- monoclinic SrGa2Ge2O8 in P21/c, #14, gallium-site vacancy, 4e position (0.43, 0.08, 0.73), grown under conditions most conducive to this defect: r2SCAN with HSE06 band edges (remark: further charges may be stable) defect formation energy ΔH_D,q (q = +3, E_F = E_V) 2.66 eV, defect formation energy ΔH_D,q (q = +2, E_F = E_V) 2.54 eV, defect formation energy ΔH_D,q (q = +1, E_F = E_V) 3.71 eV, defect formation energy ΔH_D,q (q = 0, E_F = E_V) 5.78 eV, defect formation energy ΔH_D,q (q = -1, E_F = E_V) 7.94 eV, defect formation energy ΔH_D,q (q = -2, E_F = E_V) 11.11 eV